At the RPBE ΔSCF on r²SCAN+rVV10 geometries level, a Cl atom (bonded to Mo, and to Cu of the surface; one of 2 alike) of intact adsorbed MoCl5 on bare (111)-oriented copper surface (adsorbed at a surface density of 1.14 × 10¹⁴ per cm²) (remark: its lab check passed, but had no case like this; may include a change of magnetic state) shows an EB(Cl 2p3/2) (EF = 0, calibrated to one experimental line) of 198.37 eV. According to TASK on r²SCAN geometries, Mg-doped GaAs (F-43m, 8.1×10²⁰ cm⁻³, 3.7% of Ga sites substituted) (periodic dopants in charge state q = 0, undoped lattice parameters from r2SCAN, w/o SOC) (remark: not checked against measurements) has a host-core-aligned shift of the valence band maximum (VBM) with doping of 0.071 eV, a band-unfolding weight of the VBM state of 97 %, a fraction of the valence band edge state on magnesium of 0.5 %, a ΔE_CBM (doped minus undoped, host cores aligned) of 0.068 eV, a conduction-band-edge spectral weight after doping of 92 % and a fraction of the conduction band edge state on magnesium of 0.0 %. At the optB88-vdW//r²SCAN+rVV10 level, the reaction Hf(MeCp)2Me(OMe) → C14H19HfO* + H* (by C-H scission; Hf(MeCp)2Me(OMe) = methoxo(methyl)bis(methylcyclopentadienyl)hafnium) at a full inhibitor layer of butanethiol (bound by BuSH → C4H9S* + ½ H2; 5.7 per nm²), less one molecule per cell, on bare Ru(0001) (1.57 nm² cell) (remark: not checked against measurements; an unconfirmed saddle) shows an apparent activation energy relative to the separated reactants of 1.16 eV, a ΔE‡ (from the adsorbed state) of 2.17 eV and an ETS(inhibited) − ETS(uninhibited), each at its best site of 2.74 eV. According to DFT-r2SCAN, C on O's site next to Sn on Si's site in α-quartz SiO2 (space group P3221) (charge -1, C1 symmetry) has a bond length r(C–Si) in the defect centre of 1.783 Å and a net spin magnetic moment of 1 μ_B. According to DFT-r2SCAN, H trapped at a vacancy in Ir (space group Fm-3m) (H next to 3 Ir) (remark: rough, from a coarse k-mesh) has an Ω_rel of -3.0 Å^3. At the scalar-relativistic LDA level, the chromium–gold neutral-atom pair in isolation (lowest-energy state found, classical scattering from the repulsive branch, as a function of c.m. collision energy) (remark: not checked against measurements) shows a diffusion cross-section Q⁽¹⁾ at E = 100 eV of 4.32 Å², a diffusion cross-section Q⁽¹⁾ at E = 300 eV of 2.76 Å², a diffusion cross-section Q⁽¹⁾ at E = 1000 eV of 1.58 Å² and a diffusion cross-section Q⁽¹⁾ at E = 3000 eV of 0.867 Å². At the HSE06 ΔSCF on r²SCAN+rVV10 geometries level, a C atom (in C2H6AlO3; bonded to 3 H and O) of the adsorbed product of the step O-AlMe2* + O3 → O-AlMe(OOOMe)* (earlier: AlMe3 monomer binds at O-H and loses Me as CH4) on hydroxylated α-Al₂O₃(0001) termination with 15.3 μ-OH/nm² (adsorbed at a surface density of 0.73 × 10¹⁴ per cm²) (remark: its lab check passed, but had no case like this; the product may have lower forms) shows a C 1s core ionization energy (relative to the vacuum level of the surface with no adsorbate, calibrated using one experimental peak) of 290.77 eV. At the r²SCAN+rVV10 level, one N2 molecule in organosilicate glass (SiCOH) with CH2 as a quarter of its bridges (modelled as Si32C16O48H32) (at one cell's bottleneck, in a ring of 12 Si, 3 C and 9 O atoms, centred 1.72 Å from the nearest atom of the undisturbed glass, closest contact N to H 2.23 Å) (remark: not checked against measurements; the glass is a bond-switching model) shows an activation energy for permeation, from the gas phase to the top of the easiest path through the glass of 0.21 eV, an activation energy for diffusion, from the most stable site to the top of the easiest path through the glass of 0.45 eV and a ZPE correction to the permeation barrier of 0.03 eV.